Computed values

PET-OMat-S+D3(BJ) (machine-learned potential) run on potassium hafnium iodide K2HfI6 (space group R-3) (remark: without LO-TO splitting) finished: maximum zone-center phonon frequency (no LO-TO splitting) = 150 cm^-1
r2SCAN meta-GGA run on intermetallic MnNi5 (space group Cmmm), +3.38% shear strain between [100] and [010] finished: electronic DOS in a window of about ±0.2 eV centered on the Fermi energy = 0.670 states/eV per atom, spin polarization near the Fermi level = -55.35 %, maximum atom-resolved spin moment = 3.609 Bohr magnetons, strain energy per atom = 5.696 meV atom⁻¹, stress in shear = 4.849 GPa
HSE06 hybrid DFT run on 4H-ZnS (space group P63mc), at 2.5 GPa (remark: doubtful: the cell may not be fully relaxed) finished: ΔV/V0 = -3.388 %
MACE-MPA-0 (machine-learned potential) run on indium manganese phosphide InMnP (space group P4/nmm) finished: ΔEf = -0.20 eV per atom